We ran G₀W₀@r2SCAN, before the exciton on In₂GeSe in I-42d, no. 122 and found that its theoretical band gap by G0W0, before the exciton is 0.39 eV. When P₂Te₂O₉ in Cc, no. 9 is calculated with G₀W₀@r2SCAN, before the exciton, the theoretical band gap by G0W0, before the exciton is 6.03 eV. We ran G₀W₀@r2SCAN, before the exciton on Al₁₂CdO₁₉ in P6₃/mmc, no. 194 and found that its theoretical band gap by G0W0, before the exciton is 4.67 eV. We ran G₀W₀@r2SCAN, before the exciton on AlS in R3m, no. 160 and found that its theoretical band gap by G0W0, before the exciton is 2.80 eV.